Crystal  Symmetry  Case  Functional  Remark  Hole effective mass mh* harmonically averaged over directions [m0]
δ-HAlO₂  Pmn2₁, no. 31  -  GGA-PBE  doubtful  1.162
hexagonal boron nitride  -  (0001) biaxial strain, ε∥ = +2.4%, ε⊥ = 0  LDA (VWN)  doubtful  0.902
CsCu₂Br₃  Cmcm, no. 63  +0.5% strain applied along the [010] axis  GLLB-SC  -  1.621
ScGaAl₂O₆  R3, no. 146  -  RPBE  doubtful  4.445
tantala (Ta₂O₅)  Cm, no. 8  -  DFT-LDA  doubtful: the differences between the cells may be largely numerical noise or rounding  2.144
Sn₄S₅Se₃  P3m1, no. 156  -0.5% isotropic strain within the (0001) plane  PBE+D3(BJ)  doubtful: the gap is so narrow that the bands may be inverted  0.580
BaSnHf₂O₆  Pmm2, no. 25  +0.8% isotropic strain within the (001) plane  GGA-PBEsol  doubtful  2.261
TaNb₂VO₁₀  Amm2, no. 38  -  optB88-vdW  doubtful  2.530